First-principles data

[r²SCAN] HfCu6Al (Pmm2, no. 25): size of the Al NMR quadrupolar coupling C_Q = 0.483 MHz, highest Al NQR frequency = 0.129 MHz
[r2SCAN+U] CuRuF6 (P-1, no. 2): size of the Ru NMR quadrupolar coupling C_Q = 166 MHz, highest Ru NQR frequency = 49.3 MHz